LDA gives AlGaO6Y2 in P2_1/c, No. 14 (remark: doubtful: it includes the strain energy of another functional's geometry) an energy of mixing from YGaO3 and YAlO3 in the Pnma structure of 4.669 meV/atom.